Ca1.5Sr2.5IrO6 (space group R-3c), random alloy by r²SCAN => mean nearest neighbour distances (Ca–O) 2.52 Å, mean nearest neighbour distances (Sr–O) 2.60 Å
PbS₀.₁₁₄Te₀.₈₈₆ (space group Fm3̄m, #225), configurationally random alloy by r²SCAN+rVV10 => mean nearest neighbour distances (Pb–Te) 3.24 Å, mean nearest neighbour distances (Pb–S) 3.07 Å
Mg₀.₈₇₅Ni₀.₁₂₅TiO₃ (space group R3̄, #148), configurationally random alloy by r²SCAN+U => mean nearest neighbour distances (Ni–O) 2.09 Å, mean nearest neighbour distances (Mg–O) 2.10 Å
La₀.₅Fe₀.₅Pd₃ (space group Pm3̄m, #221), configurationally random alloy by r²SCAN => mean nearest neighbour distances (Fe–Pd) 2.78 Å, mean nearest neighbour distances (La–Pd) 2.94 Å
CaRh₀.₅Sn₀.₅O₃ (space group Pnma, #62), configurationally random alloy by r²SCAN => mean nearest neighbour distances (Sn–O) 2.05 Å, mean nearest neighbour distances (Rh–O) 2.01 Å
In0.875Rh0.125N (space group P63mc), random alloy by r²SCAN => mean nearest neighbour distances (In–N) 2.17 Å, mean nearest neighbour distances (Rh–N) 2.03 Å
Pb0.733Ag0.267Te (space group Fm-3m), random alloy by r²SCAN+rVV10 => mean nearest neighbour distances (Pb–Te) 3.20 Å, mean nearest neighbour distances (Ag–Te) 3.05 Å
SrHf₀.₁₂₅Zr₀.₈₇₅O₃ (space group Pnma, #62), configurationally random alloy by r²SCAN => mean nearest neighbour distances (Zr–O) 2.10 Å, mean nearest neighbour distances (Hf–O) 2.09 Å
Mn₀.₂₅Cd₀.₇₅Se (space group F4̄3m, #216), configurationally random alloy by r²SCAN+rVV10 => mean nearest neighbour distances (Cd–Se) 2.64 Å, mean nearest neighbour distances (Mn–Se) 2.54 Å
LaCu0.75Al0.25O3 (space group R-3c), random alloy by r²SCAN => mean nearest neighbour distances (Cu–O) 1.95 Å, mean nearest neighbour distances (Al–O) 1.91 Å
Cu₁.₅Ag₁.₅PS₄ (space group Pmn2₁, #31), configurationally random alloy by r²SCAN => mean nearest neighbour distances (Ag–S) 2.53 Å, mean nearest neighbour distances (Cu–S) 2.32 Å
CuB₀.₆₄₃Al₀.₃₅₇Se₂ (space group I4̄2d, #122), configurationally random alloy by r²SCAN => mean nearest neighbour distances (Al–Se) 2.37 Å, mean nearest neighbour distances (B–Se) 2.11 Å
SrRu₀.₅Ti₀.₅O₃ (space group Pm3̄m, #221), configurationally random alloy by r²SCAN => mean nearest neighbour distances (Ti–O) 1.95 Å, mean nearest neighbour distances (Ru–O) 1.98 Å
Rh₀.₅Mn₀.₅Sn₂ (space group I4/mcm, #140), configurationally random alloy by r²SCAN => mean nearest neighbour distances (Mn–Mn) 2.73 Å, mean nearest neighbour distances (Mn–Rh) 2.74 Å, mean nearest neighbour distances (Mn–Sn) 2.87 Å, mean nearest neighbour distances (Rh–Rh) 2.95 Å, mean nearest neighbour distances (Rh–Sn) 2.83 Å
Ni₀.₂₅Pt₀.₇₅Te₂ (space group P3̄m1, #164), configurationally random alloy by r²SCAN+rVV10 => mean nearest neighbour distances (Pt–Te) 2.69 Å, mean nearest neighbour distances (Ni–Te) 2.61 Å
AgInSe₀.₇₅Te₁.₂₅ (space group I4̄2d, #122), configurationally random alloy by r²SCAN+rVV10 => mean nearest neighbour distances (Ag–Te) 2.77 Å, mean nearest neighbour distances (Ag–Se) 2.65 Å, mean nearest neighbour distances (In–Te) 2.79 Å, mean nearest neighbour distances (In–Se) 2.62 Å
SnSe1.259Te0.741 (space group P-3m1), random alloy by r²SCAN+rVV10 => mean nearest neighbour distances (Sn–Se) 2.74 Å, mean nearest neighbour distances (Sn–Te) 2.92 Å
Ba₀.₇₅Sr₀.₂₅Gd₂O₄ (space group Pnma, #62), configurationally random alloy by r²SCAN => mean nearest neighbour distances (Sr–O) 2.75 Å, mean nearest neighbour distances (Ba–O) 2.82 Å
Al₁.₅Ti₀.₅O₃ (space group P1̄, #2), configurationally random alloy by r²SCAN+U => mean nearest neighbour distances (Ti–O) 2.03 Å, mean nearest neighbour distances (Al–O) 1.93 Å
ZnVCrO₄ (space group I4₁/a, #88), configurationally random alloy by r²SCAN+U => mean nearest neighbour distances (V–O) 2.02 Å, mean nearest neighbour distances (Cr–O) 2.00 Å
Ag₀.₁₃₃Pb₀.₈₆₇Te (space group Fm3̄m, #225), configurationally random alloy by r²SCAN+rVV10 => mean nearest neighbour distances (Pb–Te) 3.22 Å, mean nearest neighbour distances (Ag–Te) 3.08 Å
Cu₂Zn₀.₇₅Fe₀.₂₅GeSe₄ (space group I4̄2m, #121), configurationally random alloy by r²SCAN => mean nearest neighbour distances (Zn–Se) 2.47 Å, mean nearest neighbour distances (Fe–Se) 2.44 Å
Pt₀.₂₃₈Sn₀.₇₆₂Se₂ (space group P3̄m1, #164), configurationally random alloy by r²SCAN+rVV10 => mean nearest neighbour distances (Sn–Se) 2.71 Å, mean nearest neighbour distances (Pt–Se) 2.52 Å
SrRu₀.₂₅Ti₀.₇₅O₃ (space group Pm3̄m, #221), configurationally random alloy by r²SCAN => mean nearest neighbour distances (Ti–O) 1.96 Å, mean nearest neighbour distances (Ru–O) 1.97 Å